First-principles data

methylated amorphous SiO₂ as a model for SiOCH, with 2.8 Si–CH₃ nm⁻² and 1.4 OH nm⁻², reaction [C2H3O2]* + Ru(dmbd)(CO)3 → [C2H3O2]Ru(dmbd)(CO)2* + CO (Ru(dmbd)(CO)3 = tricarbonyl(2,3-dimethylbutadiene)ruthenium) at a full inhibitor layer of acetic acid (bound by AcOH + OH* → C2H3O2* + H2O; 0.7 per nm²), 1.45 nm² cell, gas at 10 Pa; transition-state theory on r²SCAN+rVV10 (remark: not checked against measurements; from a constrained structure, not a true saddle; one patch of a glass that a learned potential made; the slab may have a lower form; with estimated vibrations); log10 of the net turnover frequency in s⁻¹ at 150 °C, neglecting competing reactions: -18.9; log10 of the net turnover frequency in s⁻¹ at 250 °C, neglecting competing reactions: -15.8; log10 of the net turnover frequency in s⁻¹ at 350 °C, neglecting competing reactions: -13.7
a-InGaZnO₄ (low density, 5.24 g/cc), O atom (bonded to 2 In and 1 Ga; to 1 In, 1 Ga and 1 Zn without the defect; 3.64 Å from the defect) at interstitial H (charge -1; as a hydroxyl; nearest metals Zn at 2.5 Å, Ga at 2.7 Å, In at 2.9 Å, Ga at 3.3 Å and Ga at 3.6 Å); HSE06 on r²SCAN geometries (remark: such values missed their lab check; a learned potential made the glass; metals trap two of the electrons, and in HSE06 such forms are almost never as stable as charge +1; includes a lasting rearrangement of the glass; the sign means little, as η is near 1); NQCC C_Q for ¹⁷O: -4.11 MHz